1. MgCdSe2 in I-42d: hybrid DFT (HSE06) heat of formation -1.08 eV/atom
2. rhombohedral LiCaCu$_3$Ru$_3$O$_{12}$ in R-3: r2SCAN+U heat of formation -1.40 eV/atom